Calculated properties

tantalum heminitride in No. 162, Na interstitial (Na_i) / RPBE on r2SCAN geometries (remark: not checked against measurements) / solution energy of Na relative to bulk Na 8.75 eV
amorphous TiO2, reaction Ti-O + CH3OH → Ti-OCH3 + H-O of one molecule with one Ti-O bond, at one 1.95 Å bond picked as typical, with the attacked Ti bonded to 6 O, and the leaving O to 3 Ti at angles of 107° and 135° to the bond / PBE0-D3(BJ) on r2SCAN+rVV10 geometries (remark: the same calculation in r2SCAN+rVV10 missed its lab check on reaction energies; a learned potential made the glass; other bonds change too; the search is unsure in glasses with a metal; the attacked bond doesn't fully break) / ΔrE relative to the infinitely separated molecule and glass, negative if exoergic 2.56 eV
La,Ce-codoped t-Hf0.5Zr0.5O2 (P42/nmc) with 6.25% La and 3.12% Ce on the cation sublattice and 1.56% of O sites vacant for charge compensation, σ = 0, single SQS configuration, Zr15Hf14La2CeO63 / HSE06 on r2SCAN+rVV10 geometries (remark: the same calculation in r2SCAN+rVV10 missed its lab check) / relative energy with respect to the ferroelectric Pca2_1 phase 17.1 meV per formula unit
H interstitial in amorphous In-Ga-Mg-O (In:Ga:Mg = 1:1:1), N = 154 atoms, sample 2 / r2SCAN + transition-state theory (remark: a learned potential made the glass; the activation energy is too high, to judge by measurements on In-Ga-Zn oxides) / log D (base 10, D in cm²/s) at 100 °C with EF pinned at the CBM and trapping in the -1 charge state -15.5 / log D (base 10, D in cm²/s) at 200 °C with EF pinned at the CBM and trapping in the -1 charge state -13.0 / log D (base 10, D in cm²/s) at 300 °C with EF pinned at the CBM and trapping in the -1 charge state -11.3 / log D (base 10, D in cm²/s) at 400 °C with EF pinned at the CBM and trapping in the -1 charge state -10.1
bare (10-10) facet of hexagonal wurtzite ZnO, surface Zn atom (bonded to 3 O, and to C of the adsorbate; 0.2 Å above the adsorbate-free surface's top heavy atom) beside the adsorbed product of the step AlMe3 → AlMe2* + Me*, adsorbed at an areal density of 0.75/nm² / HSE06 ΔSCF on r2SCAN+rVV10 geometries (remark: its lab check passed, but had no case like this; the product may have lower forms) / Zn 2p3/2 chemical shift referenced to the substrate's own Zn 2p3/2 line -0.20 eV
elementary step SiH3Cl* → SiH2Cl* + H* on the Ni/Si-terminated NiSi(111) surface precovered by 1.9 acac nm⁻², 1.54 nm² cell, acac: acetylacetonate / rev-vdW-DF2 (remark: getting through the layer probably has a higher barrier) / Si-H bond length in the transition state (breaking bond) 2.09 angstrom / absolute value of the transition-state imaginary frequency, frozen slab 272 cm^-1 / net QTAIM charge on the adsorbate in the transition state -0.17 e / zero-point energy correction to the forward activation energy -0.07 eV
aluminium antimonide in No. 216, Ir at the Al position (Ir_Al) / DD-RSH-CAM (remark: spin-orbit coupling matters here, and is left out; less sure for a partly filled d or f shell) / (+/0) donor level above the valence band 0.48 eV / (+/0) donor level below the conduction band 1.31 eV / (0/-) acceptor level above the valence band 0.95 eV / (0/-) acceptor level below the conduction band 0.85 eV / (-/2-) double acceptor level above the valence band 1.34 eV / (-/2-) double acceptor level below the conduction band 0.46 eV
restructured C54 TiSi2(001) with 0.6 I nm⁻² adsorbed on the initially bare surface, 1.57 nm² surface cell / r2SCAN+rVV10 / mean net atomic charge (Bader) of added I with 2 Ti neighbors -0.57 e / mean I-Ti bond length for added iodine bonded to 2 Ti 2.900 angstrom
tungsten replacing one silicon atom in the outermost layer of the (210) surface of TiSi terminated by silicon and titanium, axis convention b < c < a / BEEF-vdW on rescaled rev-vdW-DF2 geometries (remark: the same calculation in rev-vdW-DF2 missed its lab check on pure metals) / formation energy of substitutional W on the Si site (referenced to the elemental solids) 3.41 eV / energy change on moving the impurity to this site from an equivalent site 5.0 Å below the surface 0.16 eV
As vacancy with added F near the Al2O3/As-terminated GaAs(001) interface, 0.7 Å beneath the top (001) surface of GaAs, As-terminated, in contact with Al2O3, interface 1 / r²SCAN (remark: one site in one model; one charge is only metastable; its depth differs with its charge; the same calculation in HSE06 missed its lab check) / (+2/0) charge transition level above the VBM of GaAs -0.42 eV / (+1/0) charge transition level above the VBM of GaAs -1.16 eV
glassy GeSe2, reaction Ge-Se + HF → Ge-F + H-Se of one molecule with one Ge-Se bond, representative scissile bond of 2.37 Å, attacked Ge center 4-fold coordinated by Se, departing Se 2-fold by Ge with a bond angle of 98° / r2SCAN+rVV10 (remark: this method missed its lab check on reaction energies; a learned potential made the glass) / ΔrE relative to the infinitely separated molecule and glass, negative if exoergic 0.15 eV
substitutional S on the Si site with added H near the Si3N4/Si(001) interface, 3.3 Å deep in Si, measured from interface 1 / HSE06 (remark: one site in one model) / integrated spin density in charge state +1 0.00 μB
gas-phase abstraction Co(EtCp)2 + CH3 → Co(cyclo[C(CH2CH2)CHCHCHCH])(EtCp) + CH4 / transition-state theory with Eckart tunneling on r2SCAN-D4//ωB97X-D3(BJ) (remark: not checked against measurements) / log10 of the high-pressure-limit rate constant (cm³ molecule⁻¹ s⁻¹) at 100 °C -17.8 / log10 of the high-pressure-limit rate constant (cm³ molecule⁻¹ s⁻¹) at 200 °C -17.0 / log10 of the high-pressure-limit rate constant (cm³ molecule⁻¹ s⁻¹) at 300 °C -16.4 / log10 of the high-pressure-limit rate constant (cm³ molecule⁻¹ s⁻¹) at 400 °C -15.9
Al(CH3CH(CH2)CH3)(MeCp) adsorbed on Al-terminated D023-ZrAl3(110) / rev-vdW-DF2 (remark: some starts fell apart, so it may be short-lived) / net QTAIM charge on the adsorbate -0.47 e / change in work function due to adsorption of one adsorbate per 2.45 nm² -0.26 eV / largest harmonic frequency of the adsorbed species 3120 cm^-1
AlH2(EtCp) adsorbed on Al/Ru-terminated RuAl(110) / rev-vdW-DF2 (remark: this method missed its lab check on binding energies; an adsorbate's ring lies on the surface, and has nearly left its metal) / harmonic free energy of adsorption at 10 Pa and 200 °C -2.98 eV / harmonic free energy of adsorption at 10 Pa and 300 °C -2.66 eV / harmonic free energy of adsorption at 10 Pa and 400 °C -2.35 eV
w-aluminium nitride, Ru at the Al position (Ru_Al), spin-1/2 center with charge +2, near-Cs symmetry / HSE06 / summed spin population Σρ(Al) 0.06 electrons / summed spin population Σρ(N) 0.26 electrons / summed spin population Σρ(Ru) 0.69 electrons
NH2/H-terminated Si(100)-(2×1) (one of each per dimer, all NH2 on the same side of the dimer row), band of the wag of NH2 bonded to Hf and Si (mixed with the C-C stretch of CH3 bonded to C; N-C stretch of CH2 bonded to C and N; one mode per cell) at the reacting site after the step N-H* + Hf(NEtMe)4 → N-Hf(NEtMe)3* + HNEtMe, cell area 1.2 nm² / rev-vdW-DF2 (remark: the product may have lower forms) / ν̃_harm 860 cm^-1
Cu in Fm-3m, solute Sb on the (100) surface, unreconstructed, with the step along [011], on the vicinal (9 -1 1) surface with terraces 11.4 Å wide, one Sb per 7.6 Å of step, with Sb in place of a step-edge Cu atom / PBEsol / Δz above the unrelaxed step-edge atoms 0.33 angstrom / signed horizontal distance from the ideal, unrelaxed step edge (downhill positive) 0.06 angstrom / shortest Sb-Cu interatomic distance 2.60 angstrom
pentatungsten trisilicide in No. 140, W5Si3-type phase, stretched in the [110] direction under uniaxial stress conditions / r²SCAN / d(W–Si) of the most stretched bond at tensile strain ε = 0% 2.525 angstrom / d(W–Si) of the most stretched bond at tensile strain ε = 1% 2.543 angstrom / d(W–Si) of the most stretched bond at tensile strain ε = 2.5% 2.570 angstrom / d(W–Si) of the most stretched bond at tensile strain ε = 5% 2.616 angstrom / d(W–Si) of the most stretched bond at tensile strain ε = 7.5% 2.664 angstrom / d(W–Si) of the most stretched bond at tensile strain ε = 10% 2.713 angstrom
substitutional Ga on an Hf site near the amorphous HfO2/amorphous InGaZn4O7 interface, at a depth of 0.4 Å in amorphous HfO2 from interface 2, 7-fold coordinated by O / HISS (remark: one site in one model; involves a charge at which the stack's own anions bond to each other; the same calculation in HSE06 missed its lab check) / defect level (+1/-1) above EV of a-InGaZn4O7 2.05 eV
Bi_2 on Ru(0001) with every fcc hollow filled by H, most stable configuration found, no reaction with the surface / RPBE (remark: the same calculation in r2SCAN+rVV10 missed its lab check) / mean adsorption energy per atom relative to free atoms (positive = exothermic) 2.21 eV
amorphous In-Zn oxide (In:Zn = 1:5), O atom (bonded to 3 In and 1 Zn; 3.18 Å from the defect) at an O vacancy (charge +2; the missing O was bonded to 1 In and 3 Zn; nearest metals Zn at 2.0 Å, Zn at 2.2 Å, Zn at 2.5 Å, In at 2.6 Å and In at 3.3 Å) / LAK on r2SCAN geometries (remark: such values missed their lab check; a learned potential made the glass) / C_Q(¹⁷O) 2.97 MHz
orthorhombic (Pca2_1) ZrO2(001) ferroelectric capacitor with W(110) electrodes at zero bias, 8 cation planes thick, bcc W strained to fit the film, abrupt single-domain model, polarization counted from cubic fluorite, with 1/2 N added for each outermost cation at its top interface / PBEsol with a finer k-mesh on r2SCAN+rVV10 geometries (remark: not checked against measurements) / [E(P↑) − E(P↓)]/A 0.05 J/m²
monoclinic gallia, S at the O position complexed with a vacancy on the O sublattice (S_O–V_O), 3-fold Ga-coordinated O site (mean distance 1.91 Å) and 4-fold Ga-coordinated O site (mean distance 2.01 Å), total magnetic moment 0 μB for q = +2 and 1 μB for q = +1, metastable configuration for q = +1 / HSE06 (remark: one charge is never the lowest (negative U); such energies were too low in their lab check) / vertical optical transition energy for electron ionization at q = +1 1.16 eV